Simulation summary

When the C–O complex (C_N–O_i) in beta-Si3N4 [P6_3/m, #176] (in its lowest form at each charge) is calculated with HSE06 (remark: the supercell may bias an open shell's anisotropy; not checked against measurements), the transition level above the valence band top at a hydrostatic volume change of -1.5% (0/-1) is 1.389 eV, the transition level above the valence band top at -2% biaxial strain in the (001) plane (0/-1) is 1.141 eV, the transition level above the valence band top at -1% strain under uniaxial stress along [100] in the most favourable orientation (0/-1) is 1.365 eV and the transition level above the valence band top at +1% strain under uniaxial stress along [100] in the most favourable orientation (0/-1) is 1.458 eV.
We ran HSE06 on a H interstitial (H_i) in zircon-type ZrSiO4 (in its lowest form at each charge) (remark: not checked against measurements) and found that its transition level above the valence band top at a hydrostatic volume change of -1.5% (+1/-1) is 4.759 eV, its transition level above the valence band top at a hydrostatic volume change of +1.5% (+1/-1) is 4.739 eV, its transition level above the valence band top at -2% biaxial strain in the (001) plane (+1/-1) is 4.691 eV, its transition level above the valence band top at +2% biaxial strain in the (001) plane (+1/-1) is 4.794 eV, its transition level above the valence band top at -1% strain under uniaxial stress along [100] in the most favourable orientation (+1/-1) is 4.742 eV and its transition level above the valence band top at +1% strain under uniaxial stress along [100] in the most favourable orientation (+1/-1) is 4.769 eV.
We ran HSE06 on Au on a lattice site (Au_Si) in diamond cubic Si (in its lowest form at each charge) (remark: the spin is unsure) and found that its transition level above the valence band top at a hydrostatic volume change of -1.5% (0/-1) is 0.609 eV, its transition level above the valence band top at a hydrostatic volume change of +1.5% (0/-1) is 0.616 eV, its transition level above the valence band top at -2% biaxial strain in the (001) plane in the most favourable orientation (0/-1) is 0.607 eV, its transition level above the valence band top at +2% biaxial strain in the (001) plane in the most favourable orientation (0/-1) is 0.378 eV and its transition level above the valence band top at +1% strain under uniaxial stress along [110] in the most favourable orientation (0/-1) is 0.599 eV.
We ran HSE06 on the O–vacancy complex (O_C–V_Si) in 4H-SiC [P6_3mc, #186] (in its lowest form at each charge) (remark: not checked against measurements) and found that its transition level above the valence band top at a hydrostatic volume change of -1.5% (+1/0) is 0.993 eV, its transition level above the valence band top at a hydrostatic volume change of +1.5% (+1/0) is 1.054 eV, its transition level above the valence band top at -2% biaxial strain in the (001) plane (+1/0) is 0.901 eV, its transition level above the valence band top at +2% biaxial strain in the (001) plane (+1/0) is 0.980 eV, its transition level above the valence band top at -1% strain under uniaxial stress along [100] in the most favourable orientation (+1/0) is 0.956 eV and its transition level above the valence band top at +1% strain under uniaxial stress along [100] in the most favourable orientation (+1/0) is 1.001 eV.
We ran HSE06 on a vacancy of O next to interstitial H in alpha-Al2O3 [R-3c] (in its lowest form at each charge) (remark: not checked against measurements) and found that its transition level above the valence band top at a hydrostatic volume change of -1.5% (-1/-3) is 7.938 eV, its transition level above the valence band top at a hydrostatic volume change of +1.5% (-1/-3) is 7.663 eV, its transition level above the valence band top at +2% biaxial strain in the (001) plane (-1/-3) is 7.385 eV, its transition level above the valence band top at -1% strain under uniaxial stress along [100] in the most favourable orientation (-1/-3) is 7.791 eV and its transition level above the valence band top at +1% strain under uniaxial stress along [100] in the most favourable orientation (-1/-3) is 7.688 eV.
We ran HSE06 on Ru on Ge's site in diamond-cubic Ge [Fd-3m] (in its lowest form at each charge) and found that its transition level above the valence band top at a hydrostatic volume change of -1.5% (0/-1) is 0.772 eV and its transition level above the valence band top at -2% biaxial strain in the (001) plane in the most favourable orientation (0/-1) is 0.593 eV.
We ran HSE06 on N on O's site next to interstitial H in β-Ga2O3 [C2/m] (in its lowest form at each charge) (remark: the pair may not be bound; the supercell may bias an open shell's anisotropy; its two charges lie on unlike sites or axes; not checked against measurements) and found that its transition level above the valence band top at a hydrostatic volume change of -1.5% (+3/+2) is 0.848 eV, its transition level above the valence band top at a hydrostatic volume change of +1.5% (+3/+2) is 0.928 eV, its transition level above the valence band top at +2% biaxial strain in the (001) plane (+3/+2) is 0.474 eV, its transition level above the valence band top at -1% strain under uniaxial stress along [100] (+3/+2) is 1.061 eV and its transition level above the valence band top at +1% strain under uniaxial stress along [100] (+3/+2) is 0.707 eV.
We ran HSE06 on Ru at the Hf position (Ru_Hf) in monoclinic HfO2 (in its lowest form at each charge) (remark: the supercell may bias an open shell's anisotropy; not checked against measurements) and found that its transition level above the valence band top at a hydrostatic volume change of -1.5% (0/-1) is 2.796 eV, its transition level above the valence band top at a hydrostatic volume change of +1.5% (0/-1) is 2.706 eV, its transition level above the valence band top at -2% biaxial strain in the (001) plane (0/-1) is 2.941 eV, its transition level above the valence band top at +2% biaxial strain in the (001) plane (0/-1) is 2.594 eV, its transition level above the valence band top at -1% strain under uniaxial stress along [100] (0/-1) is 2.801 eV and its transition level above the valence band top at +1% strain under uniaxial stress along [100] (0/-1) is 2.688 eV.
When Cl on O's site next to a vacancy of Zr in monoclinic ZrO2 [P21/c] (in its lowest form at each charge) is calculated with HSE06 (remark: its two charges lie on unlike sites or axes; not checked against measurements), the transition level above the valence band top at a hydrostatic volume change of -1.5% (-1/-3) is 2.127 eV, the transition level above the valence band top at a hydrostatic volume change of +1.5% (-1/-3) is 2.004 eV, the transition level above the valence band top at -2% biaxial strain in the (001) plane (-1/-3) is 2.191 eV, the transition level above the valence band top at +2% biaxial strain in the (001) plane (-1/-3) is 1.953 eV, the transition level above the valence band top at -1% strain under uniaxial stress along [100] (-1/-3) is 2.119 eV and the transition level above the valence band top at +1% strain under uniaxial stress along [100] (-1/-3) is 2.001 eV.
When Bi on Zn's site in wurtzite ZnO [P63mc] (in its lowest form at each charge) is calculated with HSE06 (remark: not checked against measurements), the transition level above the valence band top at a hydrostatic volume change of -1.5% (+2/+1) is 0.349 eV, the transition level above the valence band top at a hydrostatic volume change of +1.5% (+2/+1) is 0.413 eV, the transition level above the valence band top at -2% biaxial strain in the (001) plane (+2/+1) is 0.264 eV, the transition level above the valence band top at +2% biaxial strain in the (001) plane (+2/+1) is 0.491 eV, the transition level above the valence band top at -1% strain under uniaxial stress along [100] (+2/+1) is 0.347 eV and the transition level above the valence band top at +1% strain under uniaxial stress along [100] (+2/+1) is 0.380 eV.
We ran HSE06 on Mg at the Al position (Mg_Al) in rhombohedral LaAlO3 (in its lowest form at each charge) (remark: rough, as the host's stress is far from linear; the supercell may bias an open shell's anisotropy; not checked against measurements) and found that its transition level above the valence band top at a hydrostatic volume change of -1.5% (0/-1) is 0.279 eV, its transition level above the valence band top at a hydrostatic volume change of +1.5% (0/-1) is 0.298 eV, its transition level above the valence band top at +2% biaxial strain in the (001) plane (0/-1) is 0.311 eV, its transition level above the valence band top at -1% strain under uniaxial stress along [100] in the most favourable orientation (0/-1) is 0.190 eV and its transition level above the valence band top at +1% strain under uniaxial stress along [100] in the most favourable orientation (0/-1) is 0.260 eV.
We ran HSE06 on F on a lattice site (F_C) in diamond (C) (in its lowest form at each charge) and found that its transition level above the valence band top at a hydrostatic volume change of -1.5% (0/-1) is 3.517 eV, its transition level above the valence band top at a hydrostatic volume change of +1.5% (0/-1) is 3.494 eV, its transition level above the valence band top at -2% biaxial strain in the (001) plane in the most favourable orientation (0/-1) is 3.354 eV, its transition level above the valence band top at +2% biaxial strain in the (001) plane in the most favourable orientation (0/-1) is 3.229 eV, its transition level above the valence band top at -1% strain under uniaxial stress along [110] in the most favourable orientation (0/-1) is 3.426 eV and its transition level above the valence band top at +1% strain under uniaxial stress along [110] in the most favourable orientation (0/-1) is 3.412 eV.
We ran HSE06 on Fe at the Si position (Fe_Si) in alpha-quartz SiO2 [P3_221, #154] (in its lowest form at each charge) (remark: the supercell may bias an open shell's anisotropy; not checked against measurements) and found that its transition level above the valence band top at a hydrostatic volume change of -1.5% (+1/0) is 0.486 eV, its transition level above the valence band top at a hydrostatic volume change of +1.5% (+1/0) is 0.416 eV, its transition level above the valence band top at -2% biaxial strain in the (001) plane (+1/0) is 0.527 eV, its transition level above the valence band top at +2% biaxial strain in the (001) plane (+1/0) is 0.395 eV, its transition level above the valence band top at -1% strain under uniaxial stress along [100] in the most favourable orientation (+1/0) is 0.459 eV and its transition level above the valence band top at +1% strain under uniaxial stress along [100] in the most favourable orientation (+1/0) is 0.424 eV.
We ran HSE06 on Ti at the Al position (Ti_Al) in wurtzite AlN [P6_3mc, #186] (in its lowest form at each charge) (remark: not checked against measurements) and found that its transition level above the valence band top at a hydrostatic volume change of -1.5% (+1/0) is 3.592 eV, its transition level above the valence band top at a hydrostatic volume change of +1.5% (+1/0) is 3.509 eV, its transition level above the valence band top at -2% biaxial strain in the (001) plane (+1/0) is 3.841 eV, its transition level above the valence band top at +2% biaxial strain in the (001) plane (+1/0) is 3.252 eV, its transition level above the valence band top at -1% strain under uniaxial stress along [100] in the most favourable orientation (+1/0) is 3.595 eV and its transition level above the valence band top at +1% strain under uniaxial stress along [100] in the most favourable orientation (+1/0) is 3.486 eV.
We ran HSE06 on Ni at the Ti position (Ni_Ti) in anatase TiO2 (in its lowest form at each charge) (remark: the supercell may bias an open shell's anisotropy; not checked against measurements) and found that its transition level above the valence band top at a hydrostatic volume change of -1.5% (-1/-2) is 1.694 eV, its transition level above the valence band top at -2% biaxial strain in the (001) plane (-1/-2) is 1.730 eV and its transition level above the valence band top at -1% strain under uniaxial stress along [100] (-1/-2) is 1.646 eV.
When Ni on B's site in BN [F-43m] (in its lowest form at each charge) is calculated with HSE06 (remark: not checked against measurements), the transition level above the valence band top at a hydrostatic volume change of -1.5% (+1/0) is 0.172 eV, the transition level above the valence band top at a hydrostatic volume change of +1.5% (+1/0) is 0.132 eV, the transition level above the valence band top at -2% biaxial strain in the (001) plane in the most favourable orientation (+1/0) is 0.173 eV, the transition level above the valence band top at +2% biaxial strain in the (001) plane in the most favourable orientation (+1/0) is 0.076 eV, the transition level above the valence band top at -1% strain under uniaxial stress along [110] in the most favourable orientation (+1/0) is 0.169 eV and the transition level above the valence band top at +1% strain under uniaxial stress along [110] in the most favourable orientation (+1/0) is 0.126 eV.
We ran HSE06 on Ge on Zn's site in zinc-blende ZnS [F-43m] (in its lowest form at each charge) (remark: not checked against measurements) and found that its transition level above the valence band top at a hydrostatic volume change of -1.5% (+2/+1) is 1.652 eV and its transition level above the valence band top at -2% biaxial strain in the (001) plane (+2/+1) is 1.594 eV.
When B at the Ga position (B_Ga) in wurtzite GaN [P6_3mc, #186] (in its lowest form at each charge) is calculated with HSE06 (remark: a charge isn't stable at this strain; not checked against measurements), the transition level above the valence band top at a hydrostatic volume change of -1.5% (+1/0) is -0.104 eV, the transition level above the valence band top at -2% biaxial strain in the (001) plane (+1/0) is -0.087 eV, the transition level above the valence band top at +2% biaxial strain in the (001) plane (+1/0) is -0.034 eV and the transition level above the valence band top at -1% strain under uniaxial stress along [100] (+1/0) is -0.028 eV.
When B at the Ge position (B_Ge) in alpha-quartz GeO2 (in its lowest form at each charge) is calculated with HSE06 (remark: the supercell may bias an open shell's anisotropy; not checked against measurements), the transition level above the valence band top at a hydrostatic volume change of -1.5% (0/-1) is 2.074 eV, the transition level above the valence band top at a hydrostatic volume change of +1.5% (0/-1) is 2.153 eV, the transition level above the valence band top at -2% biaxial strain in the (001) plane (0/-1) is 2.050 eV, the transition level above the valence band top at +2% biaxial strain in the (001) plane (0/-1) is 2.163 eV, the transition level above the valence band top at -1% strain under uniaxial stress along [100] in the most favourable orientation (0/-1) is 2.115 eV and the transition level above the valence band top at +1% strain under uniaxial stress along [100] in the most favourable orientation (0/-1) is 2.115 eV.
When Ir at the Ga position (Ir_Ga) in InGaZnO4 [P2/m, #10] (with its cations ordered, in its lowest form at each charge) is calculated with HSE06 (remark: the supercell may bias an open shell's anisotropy; not checked against measurements), the transition level above the valence band top at a hydrostatic volume change of -1.5% (+1/0) is 2.199 eV, the transition level above the valence band top at a hydrostatic volume change of +1.5% (+1/0) is 2.230 eV, the transition level above the valence band top at -2% biaxial strain in the (001) plane (+1/0) is 2.392 eV, the transition level above the valence band top at +2% biaxial strain in the (001) plane (+1/0) is 2.088 eV, the transition level above the valence band top at -1% strain under uniaxial stress along [100] (+1/0) is 2.240 eV and the transition level above the valence band top at +1% strain under uniaxial stress along [100] (+1/0) is 2.182 eV.
We ran HSE06 on the F–N complex (F_O–N_O) in bixbyite In2O3 (in its lowest form at each charge) (remark: the pair may not be bound; the supercell may bias an open shell's anisotropy; its two charges lie on unlike sites or axes; not checked against measurements) and found that its transition level above the valence band top at a hydrostatic volume change of -1.5% (+2/+1) is 1.308 eV, its transition level above the valence band top at a hydrostatic volume change of +1.5% (+2/+1) is 1.328 eV and its transition level above the valence band top at +1% strain under uniaxial stress along [110] in the most favourable orientation (+2/+1) is 1.333 eV.
When the N–vacancy complex (N_O–V_Mg) in B1 MgO (in its lowest form at each charge) is calculated with HSE06 (remark: the supercell may bias an open shell's anisotropy; not checked against measurements), the transition level above the valence band top at a hydrostatic volume change of -1.5% (-1/-2) is 2.268 eV, the transition level above the valence band top at a hydrostatic volume change of +1.5% (-1/-2) is 2.201 eV, the transition level above the valence band top at -2% biaxial strain in the (001) plane in the most favourable orientation (-1/-2) is 2.257 eV, the transition level above the valence band top at +2% biaxial strain in the (001) plane in the most favourable orientation (-1/-2) is 2.167 eV, the transition level above the valence band top at -1% strain under uniaxial stress along [110] in the most favourable orientation (-1/-2) is 2.228 eV and the transition level above the valence band top at +1% strain under uniaxial stress along [110] in the most favourable orientation (-1/-2) is 2.218 eV.
We ran HSE06 on N on O's site next to a vacancy of O in rutile SnO2 [P42/mnm] (in its lowest form at each charge) (remark: the supercell may bias an open shell's anisotropy; not checked against measurements) and found that its transition level above the valence band top at a hydrostatic volume change of -1.5% (+2/+1) is 1.375 eV, its transition level above the valence band top at a hydrostatic volume change of +1.5% (+2/+1) is 1.409 eV, its transition level above the valence band top at -2% biaxial strain in the (001) plane (+2/+1) is 1.417 eV, its transition level above the valence band top at +2% biaxial strain in the (001) plane (+2/+1) is 1.367 eV, its transition level above the valence band top at -1% strain under uniaxial stress along [100] (+2/+1) is 1.397 eV and its transition level above the valence band top at +1% strain under uniaxial stress along [100] (+2/+1) is 1.392 eV.